{"compound": "tetragonal CuMgF4", "space_group": "I41md", "method": "r2SCAN", "V/N [Å³ per atom]": 11}
{"compound": "CsTlLuF5", "space_group": "P-1", "method": "PBE", "V/N [Å³ per atom]": 20}
{"compound": "monoclinic Tl3Au4Te3", "space_group": "P21/m", "method": "PBEsol", "V/N [Å³ per atom]": 28}
{"compound": "trigonal BaSrCaN2", "space_group": "P3m1", "method": "r2SCAN", "V/N [Å³ per atom]": 22}
{"compound": "CsTaCl6", "space_group": "C2/c", "method": "r2SCAN+rVV10", "V/N [Å³ per atom]": 28}
{"compound": "orthorhombic LiFeF4", "space_group": "P21212", "method": "r2SCAN+U", "V/N [Å³ per atom]": 11}
{"compound": "tetragonal Co2PdPt2", "space_group": "I4mm", "method": "r2SCAN", "V/N [Å³ per atom]": 14}
{"compound": "ScNi2Zn3", "space_group": "P6/mmm", "method": "r2SCAN", "V/N [Å³ per atom]": 14}
{"compound": "cubic Cu2HfIn", "space_group": "Fm-3m", "method": "r2SCAN", "V/N [Å³ per atom]": 16}
{"compound": "orthorhombic CsOsTeO6", "space_group": "Imma", "method": "r2SCAN+rVV10", "V/N [Å³ per atom]": 15}
{"compound": "orthorhombic Cs2Pt3Se4", "space_group": "Fmmm", "method": "PBE", "V/N [Å³ per atom]": 31}
{"compound": "orthorhombic lithium lanthanum orthosilicate", "space_group": "Pna21", "method": "r2SCAN", "V/N [Å³ per atom]": 12}